1. a 5-atom Re cluster on Si(111), with one CH3 on each top Si atom, lowest form found, unreacted with the surface: DFT-PBEsol (remark: the same calculation in r2SCAN+rVV10 missed its lab check) energy per atom above the bulk-metal reference 4.29 eV, per-atom atomization energy of the supported cluster, to free atoms and the bare surface 4.50 eV